First-principles data

When In2Ga2Al3Sb7 (R3m) is calculated with r2SCAN-L (remark: doubtful: it includes the strain energy of another functional's geometry), the heat of formation is -0.23 eV/atom.